| compound | space group | system | method | result | measured |
|---|---|---|---|---|---|
| ordered GaSe₀.₅S₀.₅ | No. 164 | - | vdW-DF3-opt2 | density 4.47 g/cm³; energy above competing phases 11 meV/atom | - |
| tantalum sulfide (Ta₇S₁₂) | No. 58 | - | r2SCAN+rVV10 | density 7.78 g/cm³; energy above competing phases 11 meV/atom; cohesive energy 6.27 eV/atom; states at Fermi level 0.33 per eV per atom | - |
| barium zinc oxide (BaZn₂O₃) | No. 71 | - | r2SCAN+rVV10 | density 6.65 g/cm³; energy above competing phases 3 meV/atom; cohesive energy 4.43 eV/atom | - |
| vanadium aluminum carbide (V₃Al₂C) | No. 213 | - | DFT-r2SCAN | density 4.97 g/cm³; cohesive energy 5.27 eV/atom; states at Fermi level 0.52 per eV per atom | - |
| orthorhombic strontium plumbate | No. 62 | - | DFT-PBEsol | density 7.75 g/cm³; energy above competing phases -9 meV/atom | density 7.828 g/cm³ (perovskite, from unit-cell volume) |
| Cu3Au-type MgPt₃ | - | - | DFT-r2SCAN | density 16.70 g/cm³; energy above competing phases -45 meV/atom; cohesive energy 5.31 eV/atom; states at Fermi level 0.94 per eV per atom | - |
| potassium zirconium oxide (K₄Zr₅O₁₂) | No. 164 | - | DFT-r2SCAN | density 4.34 g/cm³; energy above competing phases -27 meV/atom; cohesive energy 6.32 eV/atom | - |
| Sc4As3S | R-3m | - | DFT-r2SCAN | density 4.57 g/cm³; energy above competing phases 12 meV/atom; cohesive energy 5.20 eV/atom; states at Fermi level 0.24 per eV per atom | - |
| PbGeS₂ | No. 11 | - | r2SCAN+rVV10 | density 6.00 g/cm³; energy above competing phases 86 meV/atom; cohesive energy 3.76 eV/atom | - |
| HgCTe | No. 51 | - | r2SCAN+rVV10 | density 9.16 g/cm³; cohesive energy 2.77 eV/atom; states at Fermi level 0.263 per eV per atom | - |
| intermetallic Cr₈Ru | No. 139 | - | r2SCAN+rVV10 | density 7.45 g/cm³; energy above competing phases 50 meV/atom; cohesive energy 4.02 eV/atom; states at Fermi level 0.24 per eV per atom | - |
| intermetallic KBaIr | No. 129 | - | DFT-r2SCAN | density 4.78 g/cm³; energy above competing phases 569 meV/atom; cohesive energy 2.98 eV/atom; states at Fermi level 0.62 per eV per atom | - |
| Mn₂As₃O₆Br | No. 13 | - | r2SCAN+U+rVV10 | density 4.42 g/cm³; energy above competing phases -16 meV/atom | - |
| yttrium scandium selenide (YScSe₂) | No. 160 | - | r2SCAN+rVV10 | density 5.49 g/cm³; energy above competing phases 12 meV/atom; cohesive energy 5.43 eV/atom; states at Fermi level 0.25 per eV per atom | - |
| Si₃Te₂S | No. 164 | - | r2SCAN+rVV10 | density 4.77 g/cm³; energy above competing phases 474 meV/atom; cohesive energy 3.52 eV/atom; states at Fermi level 0.10 per eV per atom | - |
| zinc beryllium sulfide (ZnBe₂S₃) | No. 36 | - | r2SCAN+rVV10 | density 3.13 g/cm³; energy above competing phases 12 meV/atom; cohesive energy 4.25 eV/atom | - |
| Al3Hf16N12Cl | P63/mmc | no spin | DFT-r2SCAN | density 12.01 g/cm³; cohesive energy 6.84 eV/atom; states at Fermi level 0.196 per eV per atom | - |
| intermetallic Ta₈Ru | No. 148 | - | r2SCAN+rVV10 | density 16.52 g/cm³; energy above competing phases 17 meV/atom; cohesive energy 8.30 eV/atom; states at Fermi level 0.95 per eV per atom | - |
| barium tungstate-II | - | - | r2SCAN+rVV10 | density 7.35 g/cm³; energy above competing phases 14 meV/atom; cohesive energy 6.56 eV/atom | BaWO4 (tetragonal, I41/a): density 6.4 g/cm³ |
| lithium niobium nitride (LiNb₁₅N₁₆) | No. 42 | - | DFT-r2SCAN | density 7.98 g/cm³; energy above competing phases 49 meV/atom; cohesive energy 6.75 eV/atom; states at Fermi level 0.24 per eV per atom | - |
| lithium hexafluorotantalate | No. 148 | - | r2SCAN+rVV10 | density 5.08 g/cm³; energy above competing phases -70 meV/atom; cohesive energy 5.42 eV/atom | - |
| thallium neodymium telluride (TlNdTe₄) | No. 125 | - | r2SCAN+rVV10 | density 7.00 g/cm³; energy above competing phases 13 meV/atom | - |
| face-centered cubic rhenium | - | - | DFT-r2SCAN | density 20.96 g/cm³; energy above competing phases 61 meV/atom; cohesive energy 7.48 eV/atom; states at Fermi level 0.77 per eV per atom | Re (P63/mmc): cohesive energy 185.4 kcal/mol (298 K); Re (hexagonal, P63/mmc): density 21 g/cm³ (293.15 K) |
| lanthanum chromium tungsten oxide (La₃₆CrW₅O₇₂) | No. 2 | - | DFT-r2SCAN | density 6.50 g/cm³; energy above competing phases 23 meV/atom; cohesive energy 6.87 eV/atom | - |